DFT results

r²SCAN predicts that CoPt3Si4 (space group Pm) has a lattice parameter a of 5.415 angstrom, a lattice parameter b of 3.519 angstrom, a c of 5.929 angstrom, a density ρ of 11.12 g cm⁻³, an average nearest-neighbor distance of 2.354 angstrom and a mean nearest-neighbour (NN) distance of cobalt for a coordination number of 10 of 2.557 angstrom.